We ran DFT-HSE06 on a CoCu2Al(11-20) slab in R3m (6.5 Å film) and found that its net magnetization is 0.5 μB per atom.

We ran DFT (LDA) on a Ti6CrGa5(001) slab in Immm (12.0 Å film) and found that its near-Fermi-level density of states (DOS, window half-width ≈ 0.2 eV) is 1.056 states/eV per atom.

When ordered In0.25Al0.75P0.5Sb0.25As0.25 in Cm is calculated with PET-MAD-S 1.6 (machine-learned potential), the vL (polycrystal) is 5.343 km/s, the transverse acoustic velocity vT in polycrystalline form is 2.981 km/s and the elastic-constant Debye temperature TD is 340.8 K.

When a neutral K self-interstitial (K_i) in KNaTeBr6 in P312 (27-atom cell) is calculated with DFT-HSE06, the calculated largest Eg near the Fermi energy is 2.470 eV, the calculated highest occupied to lowest unoccupied eigenvalue gap is 0.000 eV, the total spin magnetic moment of the cell is 1 Bohr magnetons and the largest local spin magnetic moment μ_spin is 0.144 Bohr magnetons.

When a RbBrF6(11-20) slab in R-3m (11.7 Å film) is calculated with SevenNet-l3i5 (machine-learned potential), the surface energy per unit area is 0.0 J m-2.

We ran DFT-PBEsol on an Au atom occupying a Ru lattice site (Au_Ru) in WRuNi2 in I-4m2 (1 in 8) and found that its near-Fermi-level density of states (DOS, window half-width ≈ 0.4 eV) is 0.924 states/eV per atom.

When a Mg atom occupying a Pt lattice site (Mg_Pt) in L12 VPt3 (8.33% Mg) is calculated with TM, the near-Fermi-level density of states (DOS, window half-width ≈ 0.4 eV) is 0.863 states/eV per atom, the spin polarization near EF is 76.35 %, the total spin magnetic moment of the cell is 6.458 Bohr magnetons and the largest local spin magnetic moment μ_spin is 1.602 Bohr magnetons.

When an Ag3Al7(110) slab in C2/m (5.8 Å film) is calculated with vdW-DF-C09 (remark: doubtful), the near-Fermi-level density of states (DOS, window half-width ≈ 0.2 eV) is 0.331 states/eV per atom.

We ran DFT-r2SCAN on a neutral Pd-on-Mg antisite in MgPd2As in Pnma (32-atom cell) and found that its near-Fermi-level density of states (DOS, window half-width ≈ 0.4 eV) is 0.354 states/eV per atom.

We ran optB88-vdW on the (101) surface of BaSr2In3 in P4/mmm (7.7 Å film) (remark: doubtful: it includes the strain energy of another functional's geometry) and found that its surface energy per unit area is 0.7 J m-2.

When an As atom occupying a P lattice site (As_P) in Ag3PO4 in R3c (1 in 8) is calculated with MACE-MPA-0 (machine-learned potential), the energy of substitution is 3.7 eV.

We ran DFT-HSE06 on a neutral vacant N site (Vac_N) (site 1 of 2) in Nb2CN in P-6m2 (48-atom cell, from the pure elements) (remark: doubtful: it includes the strain energy of another functional's geometry) and found that its ΔEf is 3.7 eV.

When a Cs2CeI6(111) slab in Fm-3m (6.8 Å film) is calculated with HSEsol, the E_vac − E_VBM is 6.5 eV.

We ran DFT-PBEsol on a Cl atom occupying an O lattice site (Cl_O) (site 4 of 5) in NaNb3O8 in Pmmn (1 in 32) and found that its energy of substitution is 4.0 eV.

We ran v2-sregTM on a Ca4S3(11-20) slab in R-3m (9.9 Å film) and found that its workfunction is 2.5 eV.

When a Nb atom occupying a La lattice site (Nb_La) in anti-ThCr2Si2-type La2BiO2 (25% Nb) is calculated with DFT-HSE06, the near-Fermi-level density of states (DOS, window half-width ≈ 0.4 eV) is 0.305 states/eV per atom.

When the (100) surface of Re3Ru in Imm2 (4.1 Å film) is calculated with DFT-r2SCAN, the surface energy per unit area is 3.5 J m-2.

When an Al2SiSe(110) slab in I-42d (8.0 Å film) is calculated with DFT-r2SCAN, the nearest-neighbor distance averaged over all atoms is 2.418 Å, the extent of the slab's atomic coordinates along the surface normal is 6.821 Å and the closest atom–atom distance is 2.389 Å.

When the (11-20) surface of ZnMoN2 in P63/mmc (5.8 Å film) is calculated with SG4 (remark: doubtful: it includes the strain energy of another functional's geometry), the surface energy per unit area is 2.7 J m-2.

When a Pt atom occupying an Au lattice site (Pt_Au) in AuCu4Sn3 in Pmm2 (1 in 4) is calculated with vdW-DF-cx (remark: doubtful: it includes the strain energy of another functional's geometry), the energy of substitution is 0.2 eV.

When a Sr2SnSb2(100) slab in P4/mbm (16.4 Å film) is calculated with MS-B86bl (remark: doubtful), the near-Fermi-level density of states (DOS, window half-width ≈ 0.2 eV) is 0.284 states/eV per atom.

When the (11-20) surface of CaPtAs in P-6m2 (4.2 Å film) is calculated with DFT (LDA), the workfunction is 3.9 eV.

When a Ga atom occupying a Ti lattice site (Ga_Ti) in TiS2 in I41/amd (1 in 8) is calculated with DFT-HSE06, the energy of substitution is 4.0 eV.

When a neutral vacant O site (Vac_O) in Ti6Al2O in Fm-3m (36-atom cell, from the pure elements) is calculated with DFT-PBEsol, the ΔEf is 6.0 eV.